Computed values

HoThCo₄ in F4̄3m
functional: r2SCAN meta-GGA
bulk modulus: 126 GPa

Ba₂NiWO₆ in Fm3̄m, (110) surface plane
functional: r2SCAN+U
surface energy: 1.08 J/m²

CsK2Sc(PO4)2 in P-3m1
functional: HSE06 hybrid DFT
calculated band gap: 6.18 eV

TaV₂C in Cmcm, isolated Se impurity
functional: r2SCAN meta-GGA
heat of solution of Se on C's site: -0.14 eV
heat of solution of Se on C's site at saturation: 1.91 eV
change of volume by one atom of Se on C's site: 12.1 Å³